First-principles data

AlF overlayer on Rh(100), slab cell with a surface area of 1.16 nm² by rev-vdW-DF2 (remark: not checked against measurements) -> mean adsorption energy per adsorbate (negative if bound) (12.0 per nm²) -3.70 eV, mean adsorption energy per adsorbate (negative if bound) (13.8 per nm²) -3.58 eV